First-principles data

formula  symmetry  case  method  remark  ²⁷Al Fermi contact coupling A_iso [MHz]  ²⁷Al dipolar hyperfine coupling b (A_∥ = a_iso + 2b) [MHz]
AlN  -  aluminum-site silicon adjacent to a nitrogen-site vacancy, charge -1, spin 1/2, about Cs symmetry, nucleus: Al with 3 N at 2.00 to 2.01 Å, with the most spin  r2SCAN on HSE06 geometries  the isotropic part lacks core polarization  86.9  11.9
α-Al2O3  R-3c  Co on Al's site, charge -2, spin 1, about C3 symmetry, nucleus: Al with 6 O at 1.90 to 1.93 Å, 2.6 Å from the atom with the most spin  DD-PBE0 on HSE06 geometries  the isotropic part lacks core polarization  -1.16  1.00